DFT results

CaGa2Sb2 (P63/mmc) / r²SCAN+rVV10 / R at λ = 450 nm 54 % / R at λ = 550 nm 48 % / R at λ = 633 nm 44 % / R at λ = 650 nm 44 %
Ta6InSb (Pm-3) / r2SCAN meta-GGA / intraband plasma frequency 3.65 eV / square root of the mean-square Fermi velocity 2.59 ×10⁵ m/s / bulk resistivity × electron mean free path 11.5 ×10⁻¹⁶ Ω m²
Cs$_2$F$_5$OV (I4mm) / r2SCAN meta-GGA / effective mass of electrons 35.00 m_e
C$_6$H$_4$Cl$_2$MnN$_2$ (P2$_1$/c) / r²SCAN+rVV10 / manganese electric field gradient (V$_{zz}$) -1.63 ×10²¹ V/m² / (V$_{xx}$ − V$_{yy}$)/V$_{zz}$ at the Mn site 0.58 / unsigned quadrupole coupling constant (QCC) of Mn 13.0 MHz / highest zero-field quadrupole resonance frequency of the Mn nuclei 3.69 MHz